Neutral antisite Sr on the Hf sublattice (Sr_Hf) in Hf2SrBa2O7 in I4/mmm, tetragonal (24-atom supercell) was studied in r²SCAN+D3(BJ)-ATM, where its total spin moment ms of the cell equals 2 μB and its largest local magnetic moment (spin contribution) equals 0.381 μB. Within PBEsol+D3(BJ), substitutional K on the Ba site (K_Ba) (8-fold site) in Sn2Ba3O7 in P2/m, monoclinic (site fraction 1/6) is found to have a total spin moment ms of the cell of 0.997 μB and a largest local magnetic moment (spin contribution) of 0.199 μB.